Simulation summary

Q: What does r2SCAN give for MgSnGe2Sb4 [Cm, No. 8]?
A: The Sb-site bond distance averaged over the first neighbor shell is 2.907 Å.

Task: estimate the rVV10 result for Al2B4N5Sb [Cm, No. 8].
Answer: Sb-site bond distance averaged over the first neighbor shell 2.306 Å

Q: What does rVV10 give for AlB3Sb4 [C2/m, No. 12]?
A: The Sb-site bond distance averaged over the first neighbor shell is 2.356 Å.